According to LAK ΔSCF on r²SCAN geometries, a Zn atom (with a share of the trapped electrons; neighbours O at 1.94 and 2.13 Å; H at 1.86 Å; nearest metal Ga at 2.46 Å; 1.75 Å from the defect) at an O vacancy holding one H (charge -1; as H on metal; the missing O was bonded to 1 In, 2 Ga and 1 Zn; nearest metals Zn at 1.8 Å, Ga at 2.2 Å, Ga at 2.4 Å, In at 2.5 Å and Ga at 2.9 Å) in am-InGaZnO4 (remark: not checked against measurements; a learned potential made the glass; it may ionize in a larger cell; metals trap two of the electrons, and in HSE06 such forms are almost never as stable as charge +1; includes a lasting rearrangement of the glass; without the cell's charged background, about 0.2 eV higher per unit of positive charge) has a Zn 2p core-level binding energy shift relative to the Zn average in the defect-free film of 0.50 eV.
According to r²SCAN ΔSCF, a Zn atom (neighbours O at 1.96, 2.01 and 2.03 Å; H at 1.67 Å; nearest metal Zn at 2.83 Å; 1.67 Å from the defect) at an O vacancy holding one H (charge +1; as H on metal; the missing O was bonded to 1 In and 3 Zn; nearest metals Zn at 1.9 Å, Zn at 1.9 Å, Zn at 2.5 Å, In at 2.7 Å and In at 3.3 Å) in a-InZnO (In:Zn = 1:3) (remark: not checked against measurements; a learned potential made the glass; the structure isn't a minimum in HSE06; without the cell's charged background, about 0.2 eV higher per unit of positive charge) has a Zn 2p core-level binding energy shift relative to the Zn average in the defect-free film of 0.45 eV.
At the LAK ΔSCF on r²SCAN geometries level, a Zn atom (with a share of the trapped electrons; neighbours O at 1.94, 2.03 and 2.05 Å; nearest metal In at 2.80 Å; 1.71 Å from the defect) at an O vacancy (charge 0; the missing O was bonded to 1 In, 1 Ga and 2 Zn; nearest metals Zn at 1.7 Å, In at 1.7 Å, Ga at 2.0 Å, Zn at 2.4 Å and Zn at 3.5 Å) in amorphous mixed oxide of indium, gallium and zinc in the atomic proportions 2:1:3 (remark: not checked against measurements; a learned potential made the glass; it may ionize in a larger cell; includes a lasting rearrangement of the glass) shows a Zn 2p core-level binding energy shift relative to the Zn average in the defect-free film of 0.08 eV.
According to r²SCAN ΔSCF, a Zn atom (with a share of the trapped electrons; neighbours O at 1.94, 1.98 and 2.06 Å; nearest metal In at 2.85 Å; 4.37 Å from the defect) at interstitial H (charge -1; as a hydroxyl; nearest metals Zn at 2.3 Å, Zn at 2.4 Å, Zn at 2.4 Å, Zn at 2.5 Å and In at 2.8 Å) in a-InZnO (In:Zn = 1:5) (remark: not checked against measurements; a learned potential made the glass; it may ionize in a larger cell; metals trap two of the electrons, and in HSE06 such forms are almost never as stable as charge +1; without the cell's charged background, about 0.2 eV higher per unit of positive charge) has a Zn 2p core-level binding energy shift relative to the Zn average in the defect-free film of -0.11 eV.